Calculated properties

According to r2SCAN on HSE06 geometries, F on O's site in monoclinic ZrO2 in P21/c (charge 0, spin 1/2, on the O site with 3 Zr at a mean 2.09 Å, about C1 symmetry, nucleus: Zr with 6 O at 2.09 to 2.29 Å and 1 F at 2.22 Å, with the most spin) (remark: hardly checked against measurements for such a metal; much of the isotropic part may be the PAW potential's error; the isotropic part is numerically unsure by about 3 MHz; the orbital term is left out, and may be large; the isotropic part lacks core polarization; in a test radical the isotropic part was over 25% off the all-electron value) has an isotropic ⁹¹Zr hyperfine coupling a of 45.9 MHz.